Simulation summary

Task: estimate the r²SCAN + spin-orbit coupling result for Cs₂PdI₃Br [Amm2].
Answer: SOC-induced valence-band spin splitting 0.00 meV, spin-splitting coefficient α_VB 0.11 eV Å and spin-orbit-induced spin splitting in the conduction band 0.00 meV

Task: estimate the r2SCAN result for CaMnAs₂ (calcium manganese arsenide) [Fmm2].
Answer: closest As–As contact distance 2.47 Å, distance between the nearest manganese and arsenic atoms 2.54 Å and distance between the nearest calcium and arsenic atoms 3.04 Å

Task: estimate the r²SCAN+rVV10 shifted to the HSE06 gap result for CaAl6(SO4)4(OH)12 [R-3m].
Answer: direct absorption edge (α = 1 μm⁻¹) 8.57 eV, calculated blueshift of the absorption onset from the bandgap 0.62 eV, direct absorption edge (α = 10 μm⁻¹) 9.59 eV, coefficient of direct absorption for 589 nm light 0.00 per μm and ideal solar cell efficiency for a 0.5 μm thick absorber with direct absorption only 0.0 %

Task: estimate the r2SCAN result for Th7Co3 [P63mc] (remark: metallic, and in good metals electrons carry most of the heat).
Answer: bulk modulus divided by modulus of rigidity 3.24, longitudinal wave speed c_L 2.97 km s⁻¹, shear-wave speed c_s 1.39 km s⁻¹, mean sound velocity v_m 1.56 km s⁻¹, Θ_D 159 K and κ_min 0.37 W/(m·K)

Task: estimate the r2SCAN result for epsilon-HfH₂ (remark: metallic, and in good metals electrons carry most of the heat).
Answer: electronic thermal conductivity κ_e at room temperature estimated using the Wiedemann-Franz law 54 W/(m·K), bulk modulus divided by modulus of rigidity 6.30, longitudinal wave speed c_L 4.01 km s⁻¹, shear-wave speed c_s 1.45 km s⁻¹, mean sound velocity v_m 1.65 km s⁻¹, Θ_D 240 K and κ_min 0.92 W/(m·K)

Q: What does r2SCAN give for Ag₃HfF₈ (silver hafnium fluoride) [Pm3̄m]?
A: The Ag 4d PDOS at E_F (states/eV/Ag atom) is 2.10, the Hf 5d PDOS at E_F (states/eV/Hf atom) is 0.042 and the F 2p PDOS at E_F (states/eV/F atom) is 0.25.

Task: estimate the r²SCAN+rVV10 result for BaYbAsCl [R3m].
Answer: net spin moment 0.01 μB/atom

Q: What does r2SCAN give for Na3Sr(CO3)(PO4) [P21]?
A: The average QTAIM atomic volume of Na is 8.7 Å^3, the average QTAIM atomic volume of Sr is 16.3 Å^3, the average QTAIM atomic volume of C is 3.5 Å^3, the average QTAIM atomic volume of P is 2.8 Å^3 and the average QTAIM atomic volume of O is 16.6 Å^3.

Q: What does r2SCAN give for AgInCr₄Se₈ (silver indium chromium selenide) [F4̄3m]?
A: The average QTAIM atomic volume of Ag is 23.1 Å^3, the average QTAIM atomic volume of In is 21.2 Å^3, the average QTAIM atomic volume of Cr is 11.0 Å^3 and the average QTAIM atomic volume of Se is 28.1 Å^3.

Q: What does r2SCAN give for intermetallic BaAu₆In₄ [P6̄]?
A: The elastic stiffness C11 is 92.4 GPa, the elastic stiffness C12 is 62.4 GPa, the elastic stiffness C13 is 68.2 GPa, the elastic stiffness C33 is 103 GPa and the elastic stiffness C44 is 23.6 GPa.

Q: What does r2SCAN give for Ca2Pb3(AsO4)3Cl [P63/m]?
A: The energy spacing of the two uppermost valence bands is 0.00 eV.

Q: What does r2SCAN give for La₂Rh₅ZnB₂ (lanthanum rhodium zinc boride) [P4/mbm]?
A: The real permittivity ε′ at 633 nm is 3.8 and the imaginary dielectric function ε_2(633 nm) is 19.

Q: What does r2SCAN give for KBa₂WO₆ (potassium barium tungsten oxide) [P2₁/c]?
A: The cell volume per atom is 16.8 Å³/atom.

Q: What does r²SCAN+U give for CsNaPuCl6 [P-31c]?
A: The volume magnetization μ_0M is 0.14 T.

Q: What does r2SCAN give for Ba₃Yb₂MoO₉ (barium ytterbium molybdenum oxide) [P3̄m1]?
A: The calculated smallest valence-to-conduction band separation at the same k-point is 0.84 eV and the calculated band gap including spin-orbit coupling is 0.67 eV.

Task: estimate the r2SCAN result for K₂SeO₄ [Pnma].
Answer: potassium 3p occupation number per atom 6.0, centre of gravity of the occupied K 3p states with respect to the top of the valence band -10.97 eV, selenium 4p occupation number per atom 1.4, centre of gravity of the occupied Se 4p states with respect to the top of the valence band -4.79 eV, oxygen 2p occupation number per atom 5.0 and centre of gravity of the occupied O 2p states with respect to the top of the valence band -1.71 eV